formula & space group & method & surface formation energy [J/m²] \\
\hline
(10$\bar{1}$1) C$_4$HfTi$_2$W surface & P6$_3$/mmc, #194 & r2SCAN meta-GGA & 2.96 \\